DFT results

* I4 N2 Rb5 [#10]: r2SCAN+rVV10 volume 38.1 Å³/atom
* Cl4 Eu1 Sr1 [#123]: r2SCAN+rVV10 volume 27.7 Å³/atom